Calculated properties

| Crystal | Space group | System | Functional | Remark | Result |
|---|---|---|---|---|---|
| wurtzite Al0.75Sc0.25N with Zn on 8.33% of the cation sites and Hf on 8.33% of the cation sites | - | stress-free, one quasi-random Al28Sc12Hf4Zn4N48 cell | r2SCAN+rVV10 | - | Zn effective coordination number 3.9; average first-shell bond length of Zn 2.050 angstrom; N effective coordination number 3.8; average first-shell bond length of N 1.954 angstrom |
| gaseous InCl3(AsH3) | - | name: (arsine)trichloroindium | ωB97X-D3(BJ) | - | In partial atomic charge (Hirshfeld) 0.49 e; Hirshfeld net atomic charge on each chlorine -0.28 e; Hirshfeld charge on the arsine ligand 0.34 e |
| a-In-Ga-O (In:Ga = 3:1) containing an H_i defect | - | 180-atom sample no. 1 | HSE06 (relaxed in HSE06) + transition-state theory with r2SCAN prefactors | a learned potential made the glass; the activation energy is too high, to judge by measurements | Ea from an Arrhenius fit of the defect diffusivity over 100–400 °C, charge state +1 1.23 eV; log₁₀(D₀ / cm² s⁻¹) for charge state +1, 100–400 °C -1.3 |
| In-Ga-Zn oxide (amorphous, 5:1:6 metal atomic ratio) | - | O vacancy (charge +1; the missing O was bonded to 2 In and 2 Zn; nearest metals In at 2.0 Å, Zn at 2.0 Å, In at 2.5 Å, Zn at 2.7 Å and Zn at 3.1 Å) | r2SCAN | not checked against measurements; a learned potential made the glass; it may ionize in a larger cell; this form is never the stable one in HSE06 | rms width of the whole ESR spectrum from In, Ga and H hyperfine coupling 304.6 mT; residual In, Ga and H hyperfine-induced ESR width without the dominant nucleus (SD of the full spectrum about its centre) 64.9 mT; spin PR (fraction of the ~160-atom supercell) 0.092 |
| the C11b WSi2(110) / 7 atomic planes of Ta-terminated rock-salt TaN(111) / C11b WSi2(110) junction | - | listed from the bottom up, matched at 3:7:3 surface cells, strained by up to 3.4%, each crystal's close-packed rows turned from the last one's by 19° then 19° | PBEsol with spin–orbit coupling + Landauer transport | the same calculation in r2SCAN missed its lab check on sharp joins of pure metals; an idealized interface; sensitive to the cell, as the crystal has few channels; a lower structure may exist | specific resistance 15.9 fΩ m²; mean electron reflection probability 68.4 %; areal Landauer conductance 0.04296 ×10¹⁵ S/m² |
| Si(111) surface with each topmost Si atom bonded to one H atom | - | etch step (*Si)2Si(OH)2 + H2O(g) → (*Si)Si(OH)3 + *SiH (H2O breaking the Si-Si back bond; once the site has reacted with 1 H2O), 1.15 nm² cell | HSE06-D3(BJ)//r2SCAN+rVV10 with a CCSD(T) cluster correction | not checked against measurements | E_ads of the reactant (negative if bound) -0.42 eV; energy change on forming the product from the separated reactants -0.72 eV |
| gas-phase DEA reaction e⁻ + BH → B + H⁻ | - | - | r2SCAN-D4//ωB97X-D3(BJ) | not checked against measurements | 0 K thermochemical limit for the reaction 2.61 eV |
| Hf0.5Zr0.5O2 (polar orthorhombic Pca2₁) doped with Be on 3.12% of the cation sublattice and charge-balanced by vacancies on 1.56% of O sites | - | stress-free, one quasi-random Zr16Hf15BeO63 cell, lowest unconstrained path found for polarization reversal in 32 formula units | HSE06 on r2SCAN+rVV10 geometries | not checked against measurements | ferroelectric switching barrier 30.6 meV per formula unit |
| Y11Ni4In9 | Cmmm | r2SCAN structure, axes c < a < b | HSE06 + Boltzmann transport with a constant mean free path | the same calculation in r2SCAN missed its lab check; the mean Hall coefficient's sign depends on the scattering that is assumed; so anisotropic that a polycrystal's value can lie far from the mean | ordinary RH at 295 K (H ∥ a, low-field limit, negative if electron-like) -5.70 ×10⁻¹⁰ m³/C; normal Hall coefficient at 295 K (low field along b, negative for n-type conduction) -3.65 ×10⁻¹⁰ m³/C; normal Hall coefficient at 295 K in a weak magnetic field parallel to c (negative for n-type conduction) 20.5 ×10⁻¹⁰ m³/C; 295 K ordinary Hall coeff. (low field, avg. over directions, − for electrons, + for holes) 3.71 ×10⁻¹⁰ m³/C |
| rutile SnO2 | P42/mnm | Nb on Sn's site, charge +1, atom: Sn with 6 O at 2.04 to 2.12 Å, 3.2 Å from the defect | PBEsol ΔSCF on r2SCAN geometries | such values missed their lab check, which had only other elements | Sn 3d core-level shift relative to the perfect crystal 0.48 eV |
| bare Cu(111) | - | ordered monolayer of the phosphonic acid C12H11O3P (R-PO(OH)2 → RPO3H* + ½ H2, R = biphenyl-4-yl), 3.64 molecules per nm², 1 per cell | rev-vdW-DF2 | this kind of calculation missed its lab check; such tilts were far too large | chain tilt with respect to the substrate normal 36 degrees |
| amorphous ternary oxide containing indium and gallium in a mole ratio of 1 to 1 | - | O atom (bonded to 1 In and 2 Ga; 3.71 Å from the defect) at an O vacancy holding one H (charge +1; as H on metal; the missing O was bonded to 1 In and 3 Ga; nearest metals Ga at 1.8 Å, In at 2.0 Å, Ga at 2.5 Å, Ga at 2.7 Å and Ga at 3.0 Å) | r2SCAN | not checked against measurements; a learned potential made the glass; without the cell's charged background, about 0.2 eV higher per unit of positive charge; with the core hole its sign may differ | O 1s binding energy shift without final-state effects, relative to the O average in the defect-free film -0.06 eV; O 1s binding energy shift in the initial-state approximation, relative to the same atom without the defect -0.01 eV |